Calculated properties

cubic Nb3Al2C (space group P4132)
functional: r2SCAN+D3(BJ)-ATM+SOC
computed E_LUMO − E_HOMO: 0.000 eV

Hf6VAs2 (space group P-62m), (10-10) surface, 6.4 Å film
functional: PBEsol+DMFT
largest long-lived d-shell local moment in the paramagnetic state: 0.251 Bohr magnetons
maximum instantaneous local moment of a d shell: 1.866 Bohr magnetons
mass enhancement factor: 1.027

Ge7S2Se3Te2 (space group Cm), As substituting for Te (site 2 of 2), 1 in 6
functional: HSE06
computed widest band gap in the vicinity of the Fermi level: 0.206 eV
computed E_LUMO − E_HOMO: 0.000 eV

tetragonal Mg3Sc2Ru (space group P4/mmm), Ca incorporated on the Mg sublattice (next to 12 Mg), 1 in 27
functional: r2SCAN+rVV10
density of states within about 0.4 eV of the Fermi energy: 0.422 states/eV per atom

tetragonal TaNb9 (space group P4/mmm), (101) face, 12.8 Å film
functional: r²SCAN
density of states within about 0.2 eV of the Fermi energy: 1.087 states/eV per atom

rhombohedral Y6MoO12 (space group R-3), La incorporated on the Y sublattice, 16.7% La
functional: r2SCAN+D3(BJ)
computed widest band gap in the vicinity of the Fermi level: 2.561 eV
computed E_LUMO − E_HOMO: 2.561 eV

rhombohedral CsScS2 (space group R3m), neutral vacant S site (site 1 of 2), 28-atom cell
functional: PBE0
remark: doubtful: the moment doesn't fit the electron count, so bands are partly filled on this k-mesh
computed widest band gap in the vicinity of the Fermi level: 2.075 eV
computed E_LUMO − E_HOMO: 0.000 eV
total magnetic moment per cell: 1.25 Bohr magnetons
largest atomic spin magnetic moment: 0.096 Bohr magnetons

Sr4S3 (space group R-3m), (10-11) surface, 7.3 Å film
functional: PBEsol
surface energy per unit area: 0.85 J/m²

monoclinic Ba2ZnO3 (space group C2/c), Fe incorporated on the Zn sublattice, 1 in 4
functional: HSE06
a: 5.835 angstrom
b-axis lattice constant: 11.41 angstrom
unit-cell parameter c: 12.59 angstrom
average of the 4 shortest interatomic distances from the doping site: 2.001 angstrom
lattice volume change on a per-atom basis: -0.122 %

tetragonal La2Ir3RhGe4 (space group P-4m2)
functional: r²SCAN
a: 4.299 angstrom
unit-cell parameter c: 10.12 angstrom

tetragonal Y2ScAg (space group P4/mmm), (110) face, 4.9 Å film
functional: HISS
vacuum work function: 2.70 eV

tetragonal CaMgAgGaSe4 (space group I-4)
functional: HSE06
crystal density: 4.153 g/cc
average nearest-neighbor distance: 2.531 angstrom
a: 6.227 angstrom
unit-cell parameter c: 11.50 angstrom
mean interatomic distance between magnesium and its 4 nearest neighbouring atoms: 2.568 angstrom
mean interatomic distance between calcium and its 4 nearest neighbouring atoms: 2.825 angstrom